Computed values

r2SCAN meta-GGA gives monoclinic Zr$_{2}$CN (C2/c) an average Bader volume of Zr of 11.4 Å^3, an average Bader volume of C of 14.3 Å^3 and an average Bader volume of N of 13.1 Å^3.
r2SCAN meta-GGA gives tetragonal Y$_{2}$Ag$_{3}$ZnAl$_{4}$ (P$\bar{4}$m2) a CIELAB lightness of 72, an a* value of 2, a b* (CIELAB color) of -6 and a colour coordinate C* (CIELAB) of 6.